Formula & Symmetry & Case & Method & Work function Φ [eV] \\
\hline
Zr-Al compound Zr$_4$Al & I4/m, tetragonal & (110) face, 5.0 Å thick layer & r²SCAN+SOC & 3.28 \\